We ran rev-vdW-DF2//r²SCAN+rVV10 on adsorption structure of SiH2I2 on bare, non-hydroxylated β-Ga2O3(010) (coverage 0.73 per nm², intact) (remark: not checked against measurements; partly dissociated, with a bond stretched by over 18%; the surface is metastable, as it has a lower form; at best metastable, as a reacted form is lower in r2SCAN+rVV10) and found that its adsorption energy (negative if bound) is -1.65 eV.
When Hf(OMe)4 adsorbed on bare Mo(110) (coverage 0.89 per nm², intact) is calculated with rev-vdW-DF2 (remark: the same calculation in r2SCAN+rVV10 missed its lab check; counts from the monomer, though the vapour can be largely dimers), the adsorption energy (negative if bound) is -2.88 eV.
We ran HSE06-D3//r²SCAN+rVV10 on ClF3 adsorbed on dried amorphous SiO2, with strained, exposed Si and 1.4 free OH per nm² (coverage 0.69 per nm², intact) (remark: the same calculation in r2SCAN+rVV10 missed its lab check; one small patch, and a learned potential made the glass; the surface is metastable, as it has a lower form; at best metastable, as a reacted form is lower in r2SCAN+rVV10) and found that its adsorption energy (negative if bound) is -0.48 eV.
When SiCl3OCH3 adsorbed on the (10-12) facet of TaSi2 with Si as the terminating layer is calculated with r²SCAN+rVV10//rev-vdW-DF2 (remark: the same calculation in rev-vdW-DF2 missed its lab check), the adsorption energy (negative if bound) is -0.52 eV and the formation energy (against CH4(g), H2O(g), SiH4(g), HCl(g) and H2(g)) is -2.81 eV.
We ran rev-vdW-DF2 on the HF adsorption complex on fully NH-terminated TiN(111), the NH sitting in the following N layer positions (coverage 1.08 per nm², intact) (remark: not checked against measurements; an idealized termination) and found that its adsorption energy (negative if bound) is -0.42 eV.
When pyridine adsorbed on θ-TaN(0001), with a full layer of NH in the places of the next N (coverage 1.12 per nm², intact) is calculated with r²SCAN+rVV10 (remark: not checked against measurements; an idealized termination), the adsorption energy (negative if bound) is -0.49 eV.
When GaEt3 adsorbed on bare Ti(0001) (coverage 0.84 per nm², intact) is calculated with rev-vdW-DF2 (remark: the same calculation in r2SCAN+rVV10 missed its lab check; the program warned about an electronic state; at best metastable, as a reacted form is lower in r2SCAN+rVV10), the adsorption energy (negative if bound) is -2.65 eV.
When Ir(acac)3 adsorbed on Ir(111) precovered with 1.2 acac per nm² (1.61 nm² cell, acac: acetylacetonate) is calculated with r²SCAN+rVV10//rev-vdW-DF2 (remark: the same calculation in rev-vdW-DF2 missed its lab check on clean surfaces), the adsorption energy (negative if bound) is -2.54 eV and the change in adsorption energy from the clean surface (positive if weaker) is 0.52 eV.
When Sn(NMe2)4 adsorbed on bare monoclinic ZrO2(-111) (coverage 0.75 per nm², intact) is calculated with ωB97M-V//r²SCAN+rVV10 (remark: not checked against measurements), the adsorption energy (negative if bound) is -3.46 eV.
We ran r²SCAN+rVV10 on CO on amorphous Al2O3 with fluorine at 7.2 per nm² (coverage 0.90 per nm², intact) (remark: not checked against measurements; one small patch, and a learned potential made the glass; the surface is metastable, as it has a lower form) and found that its adsorption energy (negative if bound) is -0.62 eV.
We ran rev-vdW-DF2 on adsorbed SiH3Cl on the Si-terminated (011) facet of PtSi (axes chosen so that b < a < c) (remark: this method missed its lab check) and found that its adsorption energy (negative if bound) is -0.32 eV and its formation energy (against SiH4(g), HCl(g) and H2(g)) is -1.07 eV.
We ran RPBE-D3//r²SCAN+rVV10 on SiI4 adsorbed on Si(111), with one H on each top Si atom (coverage 0.87 per nm², intact) (remark: not checked against measurements) and found that its adsorption energy (negative if bound) is -0.47 eV.